GaAlSb2 (Pmm2); vdW-DF-cx (remark: doubtful: it includes the strain energy of another functional's geometry); enthalpy of formation: -0.11 eV/atom
ordered In0.75Ga0.25Te0.5Se0.25S0.25 (#8); LDA; enthalpy of formation: -0.42 eV/atom
ordered RbVBr0.5Cl2.5 (#38); LDA (remark: not the ground state; doubtful: it includes the strain energy of another functional's geometry); enthalpy of formation: -1.72 eV/atom
AuLuOS (#67); SevenNet-0 (machine-learned potential); enthalpy of formation: -1.93 eV/atom
ordered CdSe0.2Te0.8 (#119); r2SCAN; enthalpy of formation: -0.60 eV/atom
Li3SbSe4 (#121); r2SCAN; enthalpy of formation: -0.90 eV/atom
AlCuTe2 (#166); HSE06 (remark: doubtful: it includes the strain energy of another functional's geometry); enthalpy of formation: -0.24 eV/atom
PtTi4Zn (#123); PET-OMat-S (machine-learned potential); enthalpy of formation: -0.43 eV/atom